| crystal | case | method | frequency of the lowest Γ-point optical mode (negative values denote imaginary frequencies) [cm^-1] |
|---|---|---|---|
| SeSn | 2D sheet, in the GeSe lattice | PET-OMat-S (machine-learned potential) | 26.42 |